DFT results

At the SevenNet-l3i5 (machine-learned potential) level, Ta₂Pt₂AlIn (No. 115) shows a Hill-averaged shear modulus G_H of 25.74 GPa, a modulus of elasticity (Hill average) of 73.19 GPa, a second-order elastic constant C11 of 194.5 GPa, a second-order elastic constant C12 of 145.0 GPa, a second-order elastic constant C13 of 130.6 GPa and a second-order elastic constant C33 of 199.0 GPa. At the DFT-r2SCAN level, Rb2SI4 (I4/mmm) shows a Hill-averaged shear modulus G_H of 5.10 GPa, a modulus of elasticity (Hill average) of 12.83 GPa, a second-order elastic constant C11 of 17.68 GPa, a second-order elastic constant C12 of 4.25 GPa and a second-order elastic constant C13 of 5.26 GPa. At the PET-OMAD-S (machine-learned potential) level, Ca₂HfS₄ (No. 55) shows a Hill-averaged shear modulus G_H of 30.61 GPa, a modulus of elasticity (Hill average) of 78.56 GPa, a Hill-averaged Poisson ratio of 0.283, a polycrystalline longitudinal sound velocity of 4.911 km/s, a polycrystalline shear wave velocity of 2.700 km/s and a θ_D^el of 320.4 K. At the EAM (force field) level, Ta₃Co₂Cu (No. 123) (remark: doubtful: it relaxed to a cell whose proportions differ from the given one's by over 8%) shows a Hill-averaged shear modulus G_H of 36.97 GPa, a modulus of elasticity (Hill average) of 101.6 GPa, a second-order elastic constant C11 of 200.2 GPa, a second-order elastic constant C12 of 75.68 GPa, a second-order elastic constant C13 of 182.3 GPa and a second-order elastic constant C33 of 274.0 GPa. At the PET-OMat-S (machine-learned potential) level, Ag6CdAl (P4/mmm) shows a Hill-averaged shear modulus G_H of 21.59 GPa, a modulus of elasticity (Hill average) of 59.74 GPa, a second-order elastic constant C11 of 95.76 GPa, a second-order elastic constant C12 of 81.30 GPa, a second-order elastic constant C13 of 78.32 GPa and a second-order elastic constant C33 of 100.3 GPa. According to SevenNet-l3i5+D3(BJ) (machine-learned potential), PtHgF6 (R-3) has a Hill-averaged shear modulus G_H of 11.04 GPa, a modulus of elasticity (Hill average) of 30.26 GPa, a second-order elastic constant C11 of 54.65 GPa, a second-order elastic constant C12 of 28.76 GPa, a second-order elastic constant C13 of 33.61 GPa and a second-order elastic constant C33 of 51.13 GPa. At the MACE-MPA-0 (machine-learned potential) level, La2Pt3Cd3 (Amm2) shows a Hill-averaged shear modulus G_H of 18.74 GPa, a modulus of elasticity (Hill average) of 50.76 GPa, a Hill-averaged Poisson ratio of 0.354, a polycrystalline longitudinal sound velocity of 2.807 km/s, a polycrystalline shear wave velocity of 1.333 km/s and a θ_D^el of 155.6 K. At the SevenNet-0 (machine-learned potential) level, Mn5NiCu4 (P3m1) (remark: not the ground state) shows a Hill-averaged shear modulus G_H of 51.12 GPa, a modulus of elasticity (Hill average) of 139.0 GPa, a second-order elastic constant C11 of 223.2 GPa, a second-order elastic constant C12 of 152.6 GPa, a second-order elastic constant C13 of 105.7 GPa and a second-order elastic constant C33 of 311.3 GPa.